Calculated properties

With GFN1-xTB (tight binding), we obtain for Pb4Se2STe in Cm (-1% uniaxial strain along [001]) an E(ε) − E(0) of 0.374 meV/atom and a uniaxial stress (tension positive) of -0.491 GPa.
Calculations on delafossite ScCuO2 in No. 166 ((11-20) biaxial strain, ε = +1.5%) with optB88-vdW yield an E(ε) − E(0) of 5.022 meV/atom and a half-trace of the in-plane stress tensor (compression negative) of 4.596 GPa.
With r2SCAN, we obtain for BeMg3Te4 in Cm (-1% uniaxial strain along [010]) an E(ε) − E(0) of 0.459 meV/atom and a uniaxial stress (tension positive) of -0.484 GPa.
With LAK, we obtain for zinc telluride in No. 181 (uniaxial [0001] strain of +1.5%) an E(ε) − E(0) of 1.405 meV/atom and a uniaxial stress (tension positive) of 1.108 GPa.
With r2SCAN+rVV10, we obtain for CaN2Cl2 in No. 12 ((001) biaxial strain, ε = +0.8%) an E(ε) − E(0) of 0.404 meV/atom and a half-trace of the in-plane stress tensor (compression negative) of 0.310 GPa.
Calculations on Ca2ThS4 in Cmmm (-1.5% uniaxial strain along [001]) with PET-MAD-S 1.6 (machine-learned potential) yield an E(ε) − E(0) of 1.915 meV/atom and a uniaxial stress (tension positive) of -1.547 GPa.
Calculations on silicon-III ((110) biaxial strain, ε = +0.5%) with PET-OMat-S (machine-learned potential) yield an E(ε) − E(0) of 0.492 meV/atom and a half-trace of the in-plane stress tensor (compression negative) of 0.868 GPa.
With r2SCAN, we obtain for gamma-silicon nitride (uniaxial [111] strain of +3%) an E(ε) − E(0) of 17.20 meV/atom and a uniaxial stress (tension positive) of 22.27 GPa.
With PBEsol, we obtain for K2NaInI4 in No. 10 (uniaxial [010] strain of +0.75%) an E(ε) − E(0) of 0.082 meV/atom and a uniaxial stress (tension positive) of 0.088 GPa.
Calculations on Rh2In2Sn in No. 164 ((0001) biaxial strain, ε = -1.5%) with SevenNet-l3i5 (machine-learned potential) yield an E(ε) − E(0) of 3.770 meV/atom and a half-trace of the in-plane stress tensor (compression negative) of -1.994 GPa.
Calculations on Mg2ScPd2 in No. 12 (uniaxial ε_[001] = +1.6%, ε_⊥ = 0) with PET-OMAD-S (machine-learned potential) yield an E(ε) − E(0) of 1.714 meV/atom and a uniaxial stress (tension positive) of 1.905 GPa.
With PET-OMat-S (machine-learned potential), we obtain for BeZn3S2Se2 in No. 35 ((001) biaxial strain, ε = -0.5%) an E(ε) − E(0) of 0.302 meV/atom and a half-trace of the in-plane stress tensor (compression negative) of -0.483 GPa.
With TM, we obtain for GaAl4AsSb4 in No. 160 ((0001) plane strained biaxially by +3%, remaining dimensions unchanged) an E(ε) − E(0) of 20.38 meV/atom and a half-trace of the in-plane stress tensor (compression negative) of 3.705 GPa.
With BLYP, we obtain for cubic double perovskite barium zinc tungstate ((110) biaxial strain, ε = +1.2%) an E(ε) − E(0) of 2.723 meV/atom and a half-trace of the in-plane stress tensor (compression negative) of 2.509 GPa.
With PBEsol, we obtain for AuIrS2 in No. 166 (uniaxial ε_[0001] = +2%, ε_⊥ = 0) an E(ε) − E(0) of 7.522 meV/atom and a uniaxial stress (tension positive) of 6.315 GPa.
Calculations on RbCl2F in No. 123 (uniaxial [100] strain of -0.5%) with vdW-DF-C09 yield an E(ε) − E(0) of 0.044 meV/atom and a uniaxial stress (tension positive) of -0.113 GPa.
Calculations on barium metaniobate in No. 12 (uniaxial [001] strain of -2.4%) with optB88-vdW yield an E(ε) − E(0) of 4.131 meV/atom and a uniaxial stress (tension positive) of -3.593 GPa.
Calculations on Sn4GeSi3 in R3m (+2.25% shear strain between [1-100] and [0001]) with r2SCAN yield an E(ε) − E(0) of 1.252 meV/atom and a tangential stress of 0.663 GPa.
With MACE-MPA-0 (machine-learned potential), we obtain for ordered Sn0.6Si0.3Ge0.1 in No. 160 (uniaxial [11-20] strain of -0.5%) an E(ε) − E(0) of 0.109 meV/atom and a uniaxial stress (tension positive) of -0.238 GPa.
With MACE-MPA-0 (machine-learned potential), we obtain for Cd2HfSnO6 in No. 146 ((0001) biaxial strain, ε = +3%) an E(ε) − E(0) of 21.96 meV/atom and a half-trace of the in-plane stress tensor (compression negative) of 8.933 GPa.
With PET-OMat-S (machine-learned potential), we obtain for Na2HgSe2 in No. 139 ((001) biaxial strain, ε = +1.6%) an E(ε) − E(0) of 2.022 meV/atom and a half-trace of the in-plane stress tensor (compression negative) of 0.643 GPa.
Calculations on LaInF6 in No. 225 ((001) biaxial strain, ε = -1%) with vdW-DF3-opt1 yield an E(ε) − E(0) of 2.843 meV/atom and a half-trace of the in-plane stress tensor (compression negative) of -2.161 GPa.
Calculations on hexagonal chromium disilicide (uniaxial [11-20] strain of +3%) with PBEsol yield an E(ε) − E(0) of 12.06 meV/atom and a uniaxial stress (tension positive) of 10.76 GPa.
Calculations on Zn3Al2S5Se in No. 146 ((0001) biaxial strain, ε = -1%) with r2SCAN yield an E(ε) − E(0) of 1.410 meV/atom and a half-trace of the in-plane stress tensor (compression negative) of -1.082 GPa.
Calculations on Y2Sc3In2N7 in No. 160 ((0001) biaxial strain, ε = -3%) with r2SCAN+D3(BJ) yield an E(ε) − E(0) of 33.08 meV/atom and a half-trace of the in-plane stress tensor (compression negative) of -14.78 GPa.
Calculations on HfTi2Te6 in P-31m (-3% biaxial strain in the (0001) plane) with r2SCAN+D3(BJ) (remark: doubtful) yield an E(ε) − E(0) of 15.51 meV/atom.
Calculations on Cs5K3S2Se2 in No. 8 (uniaxial [100] strain of +2.4%) with PBEsol yield an E(ε) − E(0) of 0.913 meV/atom and a uniaxial stress (tension positive) of 0.287 GPa.
With r2SCAN, we obtain for RbTaSCl4 in No. 5 ((010) biaxial strain, ε = +2%) an E(ε) − E(0) of 1.398 meV/atom and a half-trace of the in-plane stress tensor (compression negative) of 0.374 GPa.
Calculations on In3Ga2AsSb4 in No. 160 (uniaxial [0001] strain of -0.75%) with r2SCAN yield an E(ε) − E(0) of 0.481 meV/atom and a uniaxial stress (tension positive) of -0.658 GPa.
With PET-OMAD-S (machine-learned potential), we obtain for InGaAl2O6 in R-3 (+1% uniaxial strain along [0001]) an E(ε) − E(0) of 0.812 meV/atom and a uniaxial stress (tension positive) of 2.416 GPa.
With r2SCAN+rVV10, we obtain for GaAlSeS in No. 156 ((0001) biaxial strain, ε = -1%) an E(ε) − E(0) of 2.063 meV/atom and a half-trace of the in-plane stress tensor (compression negative) of -1.402 GPa.
With PET-OMAD-S (machine-learned potential), we obtain for Ni2Ga2Al in P-3m1 (+0.5% biaxial strain in the (0001) plane) an E(ε) − E(0) of 0.579 meV/atom and a half-trace of the in-plane stress tensor (compression negative) of 1.374 GPa.